Calculated properties

formula  symmetry  case  theory  remark  result
FeSi-type RuSi  -  Cu at an interstitial site (Cuᵢ)  DFT (r2SCAN)  the spin is unsure; a lower state may be missing  unpaired-electron count n_unp at a net charge of +1 0.0; unpaired-electron count n_unp at a net charge of 0 1; m_loc(Cu), q = 0, PAW-sphere projection 0.00 μB
ζ-Nb₂O₅  -  substitutional Sn on the Nb site (Sn_{Nb})  DFT (r2SCAN)  -  unpaired-electron count n_unp at a net charge of +1 0.0; unpaired-electron count n_unp at a net charge of 0 1; unpaired-electron count n_unp at a net charge of -1 0.0
tetragonal PbTiO3  P4mm  P on Ti's site  DFT (r2SCAN)  -  unpaired-electron count n_unp at a net charge of +1 0.0; unpaired-electron count n_unp at a net charge of 0 1; unpaired-electron count n_unp at a net charge of -1 0.0
zinc-blende GaAs  F-43m  Mn on Ga's site  DFT (r2SCAN)  -  unpaired-electron count n_unp at a net charge of 0 4; unpaired-electron count n_unp at a net charge of -1 5; m_loc(Mn), q = 0, PAW-sphere projection 4.04 μB; m_loc(Mn), q = -1, PAW-sphere projection 4.20 μB
α-TeO₂  -  C at an interstitial site (Cᵢ)  DFT (r2SCAN)  the spin is unsure; a lower state may be missing  unpaired-electron count n_unp at a net charge of +4 0.0; unpaired-electron count n_unp at a net charge of +2 0.0; unpaired-electron count n_unp at a net charge of 0 0.0; unpaired-electron count n_unp at a net charge of -1 1
As₂Se₃  C2/m, No. 12  substitutional Cr on the As site (Cr_{As}), at the 4i position with 6 Se nearest neighbours at 2.68 Å on average  r2SCAN+rVV10  -  unpaired-electron count n_unp at a net charge of 0 3; m_loc(Cr), q = 0, PAW-sphere projection 2.78 μB
Ge₄Se₃S  P1̄, No. 2  Cr at an interstitial site (Crᵢ), ordered phase of the alloy  r2SCAN+rVV10  a lower state may be missing  unpaired-electron count n_unp at a net charge of +3 3; unpaired-electron count n_unp at a net charge of +2 4; unpaired-electron count n_unp at a net charge of +1 5; unpaired-electron count n_unp at a net charge of 0 4; m_loc(Cr), q = +3, PAW-sphere projection 2.88 μB; m_loc(Cr), q = +2, PAW-sphere projection 3.22 μB
2H-WS₂  P6₃/mmc, No. 194  substitutional Zr on the W site (Zr_{W})  r2SCAN+rVV10  the spin is unsure  unpaired-electron count n_unp at a net charge of 0 0.0; unpaired-electron count n_unp at a net charge of -1 1; unpaired-electron count n_unp at a net charge of -2 0.0; m_loc(Zr), q = -1, PAW-sphere projection 0.08 μB
ZrO2  Pca21  Mo on Zr's site  DFT (r2SCAN)  the spin is unsure  unpaired-electron count n_unp at a net charge of -4 0.0; m_loc(Mo), q = +1, PAW-sphere projection 0.85 μB; m_loc(Mo), q = 0, PAW-sphere projection 1.68 μB; m_loc(Mo), q = -1, PAW-sphere projection 2.48 μB; m_loc(Mo), q = -2, PAW-sphere projection 1.86 μB; m_loc(Mo), q = -3, PAW-sphere projection 1.03 μB
HfZrO4  P-1  Ga on Zr's site, an ordered alloy  DFT (r2SCAN)  -  unpaired-electron count n_unp at a net charge of +1 0.0; unpaired-electron count n_unp at a net charge of 0 1; unpaired-electron count n_unp at a net charge of -1 0.0; unpaired-electron count n_unp at a net charge of -2 1; unpaired-electron count n_unp at a net charge of -3 0.0; m_loc(Ga), q = -2, PAW-sphere projection 0.43 μB
2H-MoS₂  P6₃/mmc, No. 194  substitutional As on the Mo site (As_{Mo})  r2SCAN+rVV10  -  unpaired-electron count n_unp at a net charge of 0 1; unpaired-electron count n_unp at a net charge of -1 0.0; unpaired-electron count n_unp at a net charge of -2 1; m_loc(As), q = 0, PAW-sphere projection -0.01 μB; m_loc(As), q = -2, PAW-sphere projection 0.03 μB
B-Ta₂O₅  C2/c, No. 15  Mo at an interstitial site (Moᵢ)  DFT (r2SCAN)  the spin is unsure; a lower state may be missing  unpaired-electron count n_unp at a net charge of +6 0.0; unpaired-electron count n_unp at a net charge of +5 1; unpaired-electron count n_unp at a net charge of +4 2; unpaired-electron count n_unp at a net charge of +3 3; unpaired-electron count n_unp at a net charge of +2 2; unpaired-electron count n_unp at a net charge of +1 1
tetragonal rutile SnO₂  -  Cl at an interstitial site (Clᵢ)  DFT (r2SCAN)  a lower state may be missing  unpaired-electron count n_unp at a net charge of +3 0.0; unpaired-electron count n_unp at a net charge of +1 0.0; unpaired-electron count n_unp at a net charge of 0 1; unpaired-electron count n_unp at a net charge of -1 0.0
monoclinic HfO₂  -  Fe at an interstitial site (Feᵢ)  DFT (r2SCAN)  a lower state may be missing  unpaired-electron count n_unp at a net charge of +4 4; unpaired-electron count n_unp at a net charge of +3 3; unpaired-electron count n_unp at a net charge of 0 2; unpaired-electron count n_unp at a net charge of -1 1; unpaired-electron count n_unp at a net charge of -2 0.0; m_loc(Fe), q = +4, PAW-sphere projection 3.12 μB
tetragonal perovskite BaTiO₃  -  As at an interstitial site (Asᵢ)  DFT (r2SCAN)  the perfect host is probably unstable at 0 K; a lower state may be missing; the spin is unsure  unpaired-electron count n_unp at a net charge of +5 0.0; unpaired-electron count n_unp at a net charge of +4 1; unpaired-electron count n_unp at a net charge of +3 0.0; unpaired-electron count n_unp at a net charge of -1 0.0; m_loc(As), q = +4, PAW-sphere projection 0.27 μB
zinc-blende GeSi  F-43m  interstitial C  DFT (r2SCAN)  the spin is unsure; a lower state may be missing  unpaired-electron count n_unp at a net charge of +1 1; unpaired-electron count n_unp at a net charge of 0 0.0; unpaired-electron count n_unp at a net charge of -1 1; m_loc(C), q = +1, PAW-sphere projection 0.35 μB; m_loc(C), q = -1, PAW-sphere projection 0.03 μB
sinoite (Si₂ON₂)  -  substitutional Na on the Si site (Na_{Si})  DFT (r2SCAN)  -  unpaired-electron count n_unp at a net charge of -2 1; unpaired-electron count n_unp at a net charge of -3 0.0
InAl₇N₈  Cm, No. 8  W at an interstitial site (Wᵢ), ordered phase of the alloy  DFT (r2SCAN)  the spin is unsure; a lower state may be missing  unpaired-electron count n_unp at a net charge of +6 0.0; unpaired-electron count n_unp at a net charge of +5 1; unpaired-electron count n_unp at a net charge of +2 2; unpaired-electron count n_unp at a net charge of +1 1; unpaired-electron count n_unp at a net charge of 0 0.0; m_loc(W), q = +5, PAW-sphere projection 0.65 μB
ferroelectric LiTaO₃  -  Mg at an interstitial site (Mgᵢ)  DFT (r2SCAN)  a lower state may be missing; the guest may have taken a host atom's site  unpaired-electron count n_unp at a net charge of +2 0.0
rock-salt MgO  -  substitutional Pb on the Mg site (Pb_{Mg})  DFT (r2SCAN)  -  unpaired-electron count n_unp at a net charge of +2 0.0; unpaired-electron count n_unp at a net charge of +1 1; unpaired-electron count n_unp at a net charge of 0 0.0; m_loc(Pb), q = +1, PAW-sphere projection 0.28 μB
GaAl₇N₈  Cm, No. 8  substitutional C on the Al site (C_{Al}), ordered compound, not a random alloy, Wyckoff site 4b, 4 × N at d_avg = 1.89 Å  DFT (r2SCAN)  -  unpaired-electron count n_unp at a net charge of +1 0.0; unpaired-electron count n_unp at a net charge of 0 1; unpaired-electron count n_unp at a net charge of -1 0.0; m_loc(C), q = 0, PAW-sphere projection 0.45 μB
rhombohedral Sb₂Te₃  R3̄m, No. 166  Ta at an interstitial site (Taᵢ)  r2SCAN+rVV10  the spin is unsure; a lower state may be missing  unpaired-electron count n_unp at a net charge of +3 0.0; unpaired-electron count n_unp at a net charge of +2 1; unpaired-electron count n_unp at a net charge of 0 1; unpaired-electron count n_unp at a net charge of -1 0.0; m_loc(Ta), q = +2, PAW-sphere projection 0.33 μB; m_loc(Ta), q = 0, PAW-sphere projection 0.38 μB
4H-SiC  -  substitutional Pd on the C site (Pd_{C}), Wyckoff 2b site, 4-fold coordinated by Si, mean neighbour distance 1.88 Å  DFT (r2SCAN)  -  unpaired-electron count n_unp at a net charge of +2 0.0; unpaired-electron count n_unp at a net charge of +1 1; unpaired-electron count n_unp at a net charge of 0 0.0; m_loc(Pd), q = +1, PAW-sphere projection 0.04 μB
Pb₂ZrTiO₆  R3m, No. 160  substitutional P on the Pb site (P_{Pb}), Wyckoff 3a site, 9-fold coordinated by O, mean neighbour distance 2.77 Å  DFT (r2SCAN)  a lower state may be missing  unpaired-electron count n_unp at a net charge of +3 0.0
corundum-type Ga₂O₃  -  F at an interstitial site (Fᵢ)  DFT (r2SCAN)  a lower state may be missing; the spin is unsure; the guest may have taken a host atom's site  unpaired-electron count n_unp at a net charge of +2 1; m_loc(F), q = +2, PAW-sphere projection 0.00 μB
ceria (CeO₂)  Fm3̄m, No. 225  Cr at an interstitial site (Crᵢ)  DFT (r2SCAN)  a lower state may be missing  unpaired-electron count n_unp at a net charge of +6 0.0; unpaired-electron count n_unp at a net charge of +5 1; unpaired-electron count n_unp at a net charge of +4 2; unpaired-electron count n_unp at a net charge of +3 3; unpaired-electron count n_unp at a net charge of +2 0.0; m_loc(Cr), q = +5, PAW-sphere projection 0.94 μB
YAG (Y3Al5O12)  Ia-3d  Sn on Al's site, on the 16a site with 6 O neighbours at a mean 1.92 Å  DFT (r2SCAN)  -  unpaired-electron count n_unp at a net charge of +1 0.0; unpaired-electron count n_unp at a net charge of 0 1; unpaired-electron count n_unp at a net charge of -1 0.0
bixbyite In₂O₃  Ia3̄, No. 206  substitutional Na on the In site (Na_{In}), 24d Wyckoff site with 6 oxygen neighbors, average site–O distance 2.19 Å  DFT (r2SCAN)  -  unpaired-electron count n_unp at a net charge of 0 0.0; unpaired-electron count n_unp at a net charge of -1 1; unpaired-electron count n_unp at a net charge of -2 0.0
diamond (C)  -  Li at an interstitial site (Liᵢ)  DFT (r2SCAN)  a lower state may be missing  unpaired-electron count n_unp at a net charge of +1 0.0; unpaired-electron count n_unp at a net charge of 0 1; m_loc(Li), q = 0, PAW-sphere projection 0.01 μB
wurtzite ZnO  -  substitutional Ir on the Zn site (Ir_{Zn})  DFT (r2SCAN)  the spin is unsure  unpaired-electron count n_unp at a net charge of +3 0.0; unpaired-electron count n_unp at a net charge of +2 1; unpaired-electron count n_unp at a net charge of +1 2; unpaired-electron count n_unp at a net charge of 0 3; m_loc(Ir), q = +2, PAW-sphere projection 0.61 μB; m_loc(Ir), q = +1, PAW-sphere projection 1.32 μB
alpha-quartz SiO₂  -  substitutional S on the O site (S_{O})  DFT (r2SCAN)  -  unpaired-electron count n_unp at a net charge of +1 1; unpaired-electron count n_unp at a net charge of 0 0.0; unpaired-electron count n_unp at a net charge of -2 0.0; m_loc(S), q = +1, PAW-sphere projection 0.52 μB
tausonite (SrTiO₃)  -  substitutional Fe on the Ti site (Fe_{Ti})  DFT (r2SCAN)  -  unpaired-electron count n_unp at a net charge of +1 3; unpaired-electron count n_unp at a net charge of -1 5; unpaired-electron count n_unp at a net charge of -2 4; m_loc(Fe), q = +1, PAW-sphere projection 2.54 μB; m_loc(Fe), q = -1, PAW-sphere projection 4.08 μB; m_loc(Fe), q = -2, PAW-sphere projection 3.77 μB